Simulation summary

We ran AM05 on CuPSr (No. 194) (using the BaCuP cell parameters) and found that its average DOS within approximately ±0.2 eV of the Fermi level is 0.176 states/eV per atom.
We ran DFT-PBEsol on CaPd2PGe (I4mm) and found that its average DOS within approximately ±0.2 eV of the Fermi level is 0.461 states/eV per atom, its arithmetic mean of the Voigt and Reuss shear moduli is 39.78 GPa, its Young's modulus (Voigt–Reuss–Hill average) is 106.7 GPa, its C11 is 173.2 GPa, its C12 is 51.35 GPa and its C13 is 98.78 GPa.
When ReS3TeW (No. 156) is calculated with PBEsol+SOC, the average DOS within approximately ±0.2 eV of the Fermi level is 0.382 states/eV per atom.
When Fe2NiPd (Cmmm) is calculated with DFT-PBEsol, the average DOS within approximately ±0.2 eV of the Fermi level is 0.610 states/eV per atom, the mean Fermi velocity ⟨vF⟩ is 4.391 10⁵ m/s, the spin polarisation in the vicinity of the Fermi level is -50.67 %, the arithmetic mean of the Voigt and Reuss shear moduli is 98.08 GPa, the Young's modulus (Voigt–Reuss–Hill average) is 253.7 GPa and the max. atomic spin moment ms is 2.761 μB.
When CSe2TaW (No. 156) is calculated with HSE06+D3(BJ), the average DOS within approximately ±0.2 eV of the Fermi level is 0.254 states/eV per atom, the arithmetic mean of the Voigt and Reuss shear moduli is 69.13 GPa, the Young's modulus (Voigt–Reuss–Hill average) is 168.3 GPa, the C11 is 272.6 GPa, the C12 is 80.75 GPa and the C13 is 36.06 GPa.
We ran DFT (LDA) on Al2NbRh (No. 123) and found that its average DOS within approximately ±0.2 eV of the Fermi level is 0.381 states/eV per atom.
We ran DFT-r2SCAN on AgGaNiSr (No. 160) (using the SrNiCuGa cell parameters) and found that its average DOS within approximately ±0.2 eV of the Fermi level is 0.510 states/eV per atom and its mean Fermi velocity ⟨vF⟩ is 6.163 10⁵ m/s.
We ran DFT-r2SCAN on BaMgPtGe2 (I-4m2) and found that its average DOS within approximately ±0.2 eV of the Fermi level is 0.383 states/eV per atom, its Drude ħω_p (rms average over x, y and z) is 4.112 eV, its ωp (basal plane) is 4.227 eV, its ωp ∥ c is 3.870 eV, its bulk resistivity × MFP, directional mean is 19.45 10⁻¹⁶ Ω m² and its ρλ perpendicular to the c-axis is 17.91 10⁻¹⁶ Ω m².
When RuPdAl2 (Fm-3m) is calculated with DFT-r2SCAN, the average DOS within approximately ±0.2 eV of the Fermi level is 0.338 states/eV per atom, the mean Fermi velocity ⟨vF⟩ is 5.003 10⁵ m/s, the Drude ħω_p (rms average over x, y and z) is 4.925 eV and the bulk resistivity × MFP, directional mean is 14.38 10⁻¹⁶ Ω m².
When CNTa2Zr2 (No. 10) is calculated with r²SCAN+D3(BJ), the average DOS within approximately ±0.2 eV of the Fermi level is 0.481 states/eV per atom, the arithmetic mean of the Voigt and Reuss shear moduli is 110.3 GPa, the Young's modulus (Voigt–Reuss–Hill average) is 279.6 GPa, the Hill-averaged Poisson ratio is 0.267, the vL (polycrystal) is 5.710 km/s and the polycrystalline shear wave velocity is 3.219 km/s.
When Au2CuZn (No. 123) is calculated with WC (remark: doubtful: it relaxed to a cell whose proportions differ from the given one's by over 8%), the average DOS within approximately ±0.2 eV of the Fermi level is 0.272 states/eV per atom and the mean Fermi velocity ⟨vF⟩ is 10.61 10⁵ m/s.
We ran DFT-HSE06 on InPdSr (No. 12) and found that its average DOS within approximately ±0.2 eV of the Fermi level is 0.503 states/eV per atom.
We ran AM05 on AlCr (No. 221) (remark: not the ground state) and found that its average DOS within approximately ±0.2 eV of the Fermi level is 0.545 states/eV per atom, its mean Fermi velocity ⟨vF⟩ is 3.552 10⁵ m/s, its spin polarisation in the vicinity of the Fermi level is -21.42 % and its max. atomic spin moment ms is 2.456 μB.
We ran DFT-r2SCAN on Hf5Pd (No. 123) and found that its average DOS within approximately ±0.2 eV of the Fermi level is 0.983 states/eV per atom, its arithmetic mean of the Voigt and Reuss shear moduli is 50.57 GPa, its Young's modulus (Voigt–Reuss–Hill average) is 132.8 GPa, its C11 is 203.4 GPa, its C12 is 53.22 GPa and its C13 is 102.4 GPa.
We ran HSE12 on ZnPt2Si2 (C2/m) (on the lattice of MgPt2Si2) and found that its average DOS within approximately ±0.2 eV of the Fermi level is 0.262 states/eV per atom.
When B4VW2 (No. 71) is calculated with DFT (LDA), the average DOS within approximately ±0.2 eV of the Fermi level is 0.397 states/eV per atom.
We ran TM on AgAlAu5 (No. 123) (remark: doubtful) and found that its average DOS within approximately ±0.2 eV of the Fermi level is 0.327 states/eV per atom.
We ran DFT-r2SCAN on Co3Ni2 (No. 166) and found that its average DOS within approximately ±0.2 eV of the Fermi level is 0.864 states/eV per atom, its spin polarisation in the vicinity of the Fermi level is -69.15 % and its max. atomic spin moment ms is 1.950 μB.
We ran DFT-r2SCAN on FeLu3Sb (No. 221) and found that its average DOS within approximately ±0.2 eV of the Fermi level is 1.003 states/eV per atom, its arithmetic mean of the Voigt and Reuss shear moduli is 25.20 GPa, its Young's modulus (Voigt–Reuss–Hill average) is 66.76 GPa, its Hill-averaged Poisson ratio is 0.325, its vL (polycrystal) is 3.193 km/s and its polycrystalline shear wave velocity is 1.627 km/s.
We ran PBEsol+SOC on P2RuSc6 (No. 189) and found that its average DOS within approximately ±0.2 eV of the Fermi level is 1.165 states/eV per atom.
When AsFeInN (No. 160) is calculated with DFT-PBEsol, the average DOS within approximately ±0.2 eV of the Fermi level is 0.679 states/eV per atom and the max. atomic spin moment ms is 1.831 μB.
We ran TPSS on CMoNNb (No. 160) (at p = 2.5 GPa) and found that its average DOS within approximately ±0.2 eV of the Fermi level is 0.426 states/eV per atom and its mean Fermi velocity ⟨vF⟩ is 4.845 10⁵ m/s.
When La2NiSb (No. 38) (using the Sc2NiSb cell parameters) is calculated with DFT (LDA), the average DOS within approximately ±0.2 eV of the Fermi level is 0.696 states/eV per atom and the mean Fermi velocity ⟨vF⟩ is 3.844 10⁵ m/s.
We ran DFT-HSE06 on C4HfNbV2 (No. 10) and found that its average DOS within approximately ±0.2 eV of the Fermi level is 0.352 states/eV per atom.